We ran optB86b-vdW on r2SCAN geometries on vacancy-assisted Ru migration in cobalt disilicide (CoSi2) (Fm-3m) (substitutional on the Co site, paired with V_Co) (remark: not checked against measurements; an upper bound; activation energies built on it missed their lab check) and found that its migration energy for three-dimensional diffusion is 2.15 eV and its peak energy of the highest impurity–vacancy exchange step, measured from the most strongly bound impurity–vacancy pair is 2.15 eV.
We ran RPBE on the Si adatom on the Si-terminated (010) surface of C49 TiSi2 (without reconstruction, thermodynamically most stable termination) (remark: the same calculation in r2SCAN missed its lab check on pure metals' adatoms; this ideal face wouldn't be stable in equilibrium) and found that its activation energy for migration along [100] is 0.68 eV, its E_m along [100] (from the lowest metastable state on the path) is 0.16 eV, its E_m⊥, migration barrier perpendicular to the [100] direction is 0.77 eV and its migration energy barrier E_m across [100] with respect to the path's lowest metastable configuration is 0.25 eV.
We ran DD-PBE0 on diffusion of the Al vacancy in bulk corundum Al2O3 (charge -3) (remark: not checked against measurements; no finite-size charge correction) and found that its E_m is 2.24 eV.
When migration of the Mg_Ru–V_Ru pair in elemental ruthenium (Ru) (path: the lowest for long-range travel) is calculated with r2SCAN, the migration energy is 2.30 eV.
When Co_i migration in columbium carbide (NbC) (Fm-3m) is calculated with HSE06 on r2SCAN geometries (remark: not checked against measurements; sensitive to the numerical settings; a hybrid on so coarse a k-mesh is unreliable in a metal), the migration energy for three-dimensional diffusion is 2.46 eV.
When vacancy-assisted Cu migration in tantalum(III) nitride (TaN) (P-6m2) (substitutional on the N site, paired with V_N) is calculated with PBEsol on r2SCAN geometries (remark: not checked against measurements; activation energies built on it missed their lab check), the in-plane migration barrier, (001) plane is 2.99 eV, the upper-bound activation energy for migration in three dimensions is 5.70 eV and the peak energy of the highest impurity–vacancy exchange step, measured from the most strongly bound impurity–vacancy pair is 0.71 eV.
We ran optB86b-vdW on r2SCAN geometries on vacancy-assisted Ru migration in copper dialuminide (CuAl2) (I4/mcm) (substitutional on the Al site, paired with V_Al) (remark: not checked against measurements; a lower resting form in this method isn't counted; an upper bound; activation energies built on it missed their lab check) and found that its migration energy for three-dimensional diffusion is 0.92 eV and its peak energy of the highest impurity–vacancy exchange step, measured from the most strongly bound impurity–vacancy pair is 0.92 eV.
When a single lanthanum atom adsorbed on the La-terminated (331) facet of Al2La in the C15 structure (without reconstruction, thermodynamically most stable termination) is calculated with RPBE (remark: the same calculation in r2SCAN missed its lab check on pure metals' adatoms; its lowest form is La on Al's site plus Al adatom; a lower path may exist; uses lower magnetic states in which it wasn't relaxed; this ideal face wouldn't be stable in equilibrium), the E_m⊥, migration barrier perpendicular to the [-110] direction is 1.61 eV and the height of the saddle point above the unreconstructed defect for motion across [-110] is 1.59 eV.
We ran HSE06 on Zn_i migration in zinc blende boron nitride (path: the lowest for long-range travel, charge +2) (remark: not checked against measurements) and found that its migration energy is 1.70 eV.
When vacancy-assisted Ti migration in tantalum heminitride (Ta2N) (P-31m) (substitutional on the Ta site, paired with V_Ta) is calculated with HSE06 on r2SCAN geometries (remark: not checked against measurements; a hybrid on so coarse a k-mesh is unreliable in a metal; activation energies built on it missed their lab check), the in-plane migration barrier, (001) plane is 3.63 eV and the peak energy of the highest impurity–vacancy exchange step, measured from the most strongly bound impurity–vacancy pair is 3.63 eV.
We ran RPBE on interstitial Rh in rhodium monosilicide (RhSi) (P213) (remark: the same calculation in r2SCAN missed its lab check on diffusion in compounds) and found that its migration energy is 1.07 eV and its diffusion activation energy Q, E_f + E_m, stoichiometric composition at 300 °C is 4.81 eV.
When the Si vacancy on Si/Ti-terminated Mn5Si3-type Ti5Si3(0001) (ideal cut, lowest-energy termination) is calculated with RPBE (remark: the same calculation in r2SCAN missed its lab check on pure metals' adatoms; uses lower magnetic states in which it wasn't relaxed), the migration energy is 2.23 eV and the Q (E_f + E_m) for the stoichiometric crystal at 300 °C is 2.76 eV.
We ran RPBE on diffusion of the interstitial C along the Σ5 (310)[001] symmetric tilt grain boundary in CsCl-type RuAl (remark: not checked against measurements) and found that its migration energy barrier in the [001] direction is 0.46 eV, its migration energy barrier in the [1-30] direction is 1.94 eV, its migration barrier along the easiest direction, referenced to bulk is -1.09 eV and its migration barrier in the easiest direction minus the bulk's, plus the segregation energy is -1.90 eV.
When vacancy-assisted Au migration in tungsten silicide (WSi2) (I4/mmm) (substitutional on the Si site, paired with V_Si) is calculated with optB86b-vdW on r2SCAN geometries (remark: not checked against measurements; activation energies built on it missed their lab check), the in-plane migration barrier, (001) plane is 0.59 eV, the upper-bound activation energy for migration in three dimensions is 1.47 eV and the peak energy of the highest impurity–vacancy exchange step, measured from the most strongly bound impurity–vacancy pair is 0.45 eV.
We ran PBEsol on the Al vacancy on the Al-terminated (001) surface of C2/m Al8Mo3 (ideally truncated crystal, lowest-energy surface termination, cell angle beta of 101 degrees) (remark: the same calculation in r2SCAN missed its lab check on pure metals' adatoms; uses lower magnetic states in which it wasn't relaxed) and found that its activation energy for migration along [0-10] is 1.11 eV, its E_a of diffusion ∥ [0-10], formation energy included, stoichiometric crystal at 300 °C is 1.54 eV, its E_m⊥, migration barrier perpendicular to the [0-10] direction is 1.11 eV and its E_f + E_m, diffusion ⊥ [0-10], stoichiometric, 300 °C is 1.54 eV.
We ran RPBE on r2SCAN geometries on Ni_i migration in tungsten monocarbide (WC) (P-6m2) (remark: not checked against measurements) and found that its in-plane migration barrier, (001) plane is 3.65 eV, its upper-bound activation energy for migration in three dimensions is 5.34 eV and its E_sol of Ni at the highest saddle point (μ_Ni = E_bulk) is 9.09 eV.
When Ag_i migration in tungsten hemicarbide (W2C) (P-31m) is calculated with r2SCAN (remark: not checked against measurements), the in-plane migration barrier, (001) plane is 1.56 eV, the upper-bound activation energy for migration in three dimensions is 3.40 eV and the E_sol of Ag at the highest saddle point (μ_Ag = E_bulk) is 7.67 eV.
We ran PBEsol on diffusion of the Al self-interstitial along the coincidence interface of CoAl(110) with Si-terminated 3C-SiC(111) (matched at 8:11 surface cells, rotated by 12.4°, SiC strained by 3.1% and -3.3%) (remark: the same calculation in r2SCAN missed its lab check; an idealized interface; metastable, as the host can rebuild around the defect; not relaxed in its magnetic state; may depend on the cell's width; the interface was relaxed in a higher electronic state) and found that its migration energy barrier in the [001] direction is 1.62 eV.
We ran rev-vdW-DF2 on diffusion of the Si self-interstitial along the coincidence interface of B20 CoSi(001) with two sheets of graphene (matched at 4:15 surface cells, rotated by 15°, graphene strained by 0.8% and -3%) (remark: the same calculation in r2SCAN missed its lab check; an idealized interface; the defect's lowest form includes an antisite, and might come apart; not relaxed in its magnetic state; the interface was relaxed in a higher electronic state) and found that its migration energy barrier in the [100] direction is 1.18 eV, its migration energy barrier in the [010] direction is 0.62 eV, its migration barrier along the easiest direction, referenced to bulk is -0.11 eV and its migration barrier in the easiest direction minus the bulk's, plus the segregation energy is -4.81 eV.
When Ti migration by the vacancy mechanism in Cu (Fm-3m) (on Cu's site, paired with a vacancy of Cu) is calculated with r2SCAN (remark: not checked against measurements), the migration energy for three-dimensional diffusion is 0.74 eV, the peak energy of the highest impurity–vacancy exchange step, measured from the most strongly bound impurity–vacancy pair is 0.57 eV and the binding energy of the solute–vacancy pair (positive values mean binding) is 0.05 eV.
When Ru-Al divacancy in Ru2Al3 (I4/mmm) is calculated with PBEsol (remark: the same calculation in r2SCAN missed its lab check on diffusion in compounds; uses lower magnetic states in which it wasn't relaxed), the in-plane migration energy E_m (⊥ c) is 1.61 eV, the activation enthalpy of diffusion perpendicular to c, ΔH_f + ΔH_m, at stoichiometry and 300 °C is 5.20 eV and the E_m (⊥ c) from the lowest metastable minimum on the path is 1.45 eV.
When interstitial Al in ZrAl (Cmcm) is calculated with r2SCAN (remark: this method missed its lab check on diffusion in compounds), the migration barrier along the a axis is 0.52 eV, the Q_a (E_f + E_m), stoichiometric crystal at 300 °C is 3.20 eV, the migration energy E_m (∥ b) is 1.69 eV, the total diffusion barrier along the b axis including defect formation, at stoichiometry and 300 °C is 4.37 eV, the E_m along c is 1.41 eV and the c-axis diffusion activation energy Q, E_f + E_m, stoichiometric composition at 300 °C is 4.09 eV.
When a Si vacancy in trimolybdenum silicide (Mo3Si) (Pm-3n) is calculated with RPBE (remark: the same calculation in r2SCAN missed its lab check on diffusion in compounds), the migration energy is 4.15 eV, the diffusion activation energy Q, E_f + E_m, stoichiometric composition at 300 °C is 6.97 eV and the migration barrier relative to the lowest metastable state along the path is 3.46 eV.
We ran r2SCAN on migration of the Ga_Ir–V_Ir pair in iridium (Ir) (path: the lowest for long-range travel) and found that its migration energy is 2.41 eV.